CaSn2Te3 in Immm, (010) surface, 9.4 Å film by hybrid DFT (HSE06) -> E_vac − E_CBM 3.37 eV
tetragonal Ca2Sc2Sb2P in I4/mmm, (100) slab, slab thickness = 4.8 Å by SG4 (remark: doubtful: it includes the strain energy of another functional's geometry) -> surface energy per unit area 0.68 J/m2
Pt7Ni2, (11-20) film, about 7 Å thick ({211} on the underlying cubic axes), with Au for the outermost Pt by hybrid DFT (HSE06) -> theoretical band gap 0.00 eV
monoclinic Zn5SSe2Te2 in Cm, (010) slab, slab thickness = 6.1 Å by DFT (PBEsol) -> E_vac − E_CBM 3.76 eV
hexagonal CoIn in P6/mmm, (10-11) slab, slab thickness = 10.4 Å by DFT (r2SCAN) -> D(E) averaged from about 0.2 eV below to about 0.2 eV above E_F 0.414 states/eV per atom, spin polarization near the Fermi level -7.90 %, largest local magnetic moment (spin contribution) 1.744 μB
NaCdAs in F-43m by hybrid DFT (HSE06) -> theoretical band gap 0.21 eV
tetragonal YNb2Pd9 in P4/mmm by DFT (r2SCAN) -> D(E) averaged from about 0.4 eV below to about 0.4 eV above E_F 0.871 states/eV per atom
triclinic Co3IrSb4P4 in P1 by DFT (LDA) (remark: doubtful: it includes the strain energy of another functional's geometry) -> IrSbP–CoSbP mixing energy (P21/c endmembers as reference) 16.53 meV per atom
Sr2Pd3AuGa4 in P-4m2 by DFT (r2SCAN) -> D(E) averaged from about 0.4 eV below to about 0.4 eV above E_F 0.472 states/eV per atom
trigonal InGa3TeSe3 in P3m1, neutral In-on-Te antisite, 32-site supercell by HSE06+D3(BJ) (remark: doubtful: the moment doesn't fit the electron count, so bands are partly filled on this k-mesh) -> theoretical electronic gap between occupied and empty levels 0.000 eV, net μ_spin per cell 1.5 μB, largest local magnetic moment (spin contribution) 0.299 μB
BaCa2Br6 in P-31m, (11-20) surface, 3.7 Å film by HSEsol -> ionisation energy 7.54 eV
tetragonal MoAl in P4/nmm by SevenNet-l3i5 (machine-learned potential) -> elastic modulus C44 59.95 GPa, ν (Hill average) 0.363, aggregate compressional wave velocity V_P 5.814 km s⁻¹, transverse sound velocity v_t of the polycrystalline aggregate 2.695 km s⁻¹, Debye temperature Θ_D from the average sound velocity 362.9 K
monoclinic CuBSSe in Cc, (010) slab, slab thickness = 3.6 Å by hybrid DFT (HSE06) -> theoretical lowest direct bandgap 2.813 eV
orthorhombic Fe3Ni2 in Pmna by DFT (PBEsol) -> aggregate compressional wave velocity V_P 5.869 km s⁻¹, transverse sound velocity v_t of the polycrystalline aggregate 2.992 km s⁻¹, Debye temperature Θ_D from the average sound velocity 449.0 K
monoclinic Ag3SbTe4 in C2/m, Po substitutional on Te (next to 4 Ag and 2 Sb), site fraction 1/12 by r²SCAN+D3(BJ) -> D(E) averaged from about 0.4 eV below to about 0.4 eV above E_F 0.414 states/eV per atom
orthorhombic Cr2Ir3B5 in Imm2, neutral Ir-on-Cr antisite, 50-site supercell by hybrid DFT (HSE06) -> D(E) averaged from about 0.4 eV below to about 0.4 eV above E_F 0.340 states/eV per atom
tetragonal Zr2NbIn in P4/mmm by DFT (PBEsol) -> lowest zone-center optical phonon frequency (negative if imaginary) 131.9 cm-1
triclinic Ca3Ti5SbO12 in P1, two widely spaced dopants by PET-OMAD-S (machine-learned potential) -> pair interaction energy E_int (negative values indicate attraction) -0.535 eV
orthorhombic FePt3Ni2 in Cmmm, neutral Ni-on-Fe antisite, 36-site supercell by DFT (r2SCAN) -> D(E) averaged from about 0.4 eV below to about 0.4 eV above E_F 0.786 states/eV per atom, spin polarization near the Fermi level -57.16 %, net μ_spin per cell 35.57 μB, largest local magnetic moment (spin contribution) 3.440 μB
ThCr2Si2-type LaCo2Si2, neutral Co-on-Si antisite, 25-site supercell by DFT (r2SCAN) -> average outward displacement of the defect's nearest neighbors -0.057 Å, largest displacement of a host atom 0.140 Å
Bi6Se4S2Te3 in Cm by PBEsol0 -> theoretical band gap 2.19 eV
tetragonal Co3Ga2 in P4/mmm, (110) slab, slab thickness = 5.9 Å by hybrid DFT (HSE06) (remark: doubtful: it includes the strain energy of another functional's geometry) -> surface energy per unit area 1.10 J/m2
rhombohedral HgAsP in R3m, (11-20) slab, slab thickness = 5.1 Å by mTASK -> E_vac − E_CBM 3.16 eV
cubic Mo3Ir in Pm-3n, La substitutional on Mo, site fraction 1/24 by PBEsol+DMFT -> largest long-lived d-shell local moment in the paramagnetic state 0.152 μB, largest instantaneous d-electron local moment 1.784 μB